Simulation summary

CdCa3O4 (Cmmm, orthorhombic), uniaxial strain ε = -0.5% along [100] by DFT (PBEsol) → lowest ω_opt(Γ) (< 0 if imaginary) 110.4 1/cm, direction-averaged optical dielectric constant 4.289, polarization-averaged long-wavelength refractive index 2.071
α-quartz SiO2 (P3_221, trigonal) by DFT (PBEsol) → lowest ω_opt(Γ) (< 0 if imaginary) 121.4 1/cm, direction-averaged optical dielectric constant 2.481; vs experiment: electronic permittivity 2.4 (α-quartz)
KLi7O4 (P-43m) by MACE-MPA-0 (machine-learned potential) → lowest ω_opt(Γ) (< 0 if imaginary) -81.83 1/cm
Co3Ag (Pm-3m, cubic) by MACE-MPA-0 (machine-learned potential) → lowest ω_opt(Γ) (< 0 if imaginary) 71.12 1/cm
B2NP (R3m, rhombohedral) by PET-OMat-S (machine-learned potential) → lowest ω_opt(Γ) (< 0 if imaginary) 293.5 1/cm
WTiO5 (Pmn2_1, orthorhombic) by MACE-MPA-0 (machine-learned potential) → lowest ω_opt(Γ) (< 0 if imaginary) 35.91 1/cm
BiTiO3 (Pm-3m, cubic) by DFT (PBE) → lowest ω_opt(Γ) (< 0 if imaginary) -82.96 1/cm
Hg2BeTe3 (P3m1) by DFT (PBEsol) → lowest ω_opt(Γ) (< 0 if imaginary) 20.19 1/cm
GaBNP (P3m1, trigonal) by DFT (r2SCAN) → lowest ω_opt(Γ) (< 0 if imaginary) 165.4 1/cm
ordered In0.25Ga0.75BO3 (R32, rhombohedral) by MACE-MPA-0 (machine-learned potential) → lowest ω_opt(Γ) (< 0 if imaginary) 86.63 1/cm
Ge5Si (P3m1, trigonal), (0001) plane strained biaxially by -2% by PET-MAD-S 1.6 (machine-learned potential) → lowest ω_opt(Γ) (< 0 if imaginary) 58.92 1/cm
VHf3N4 (Imm2, orthorhombic) by PET-OMat-S (machine-learned potential) → lowest ω_opt(Γ) (< 0 if imaginary) 103.6 1/cm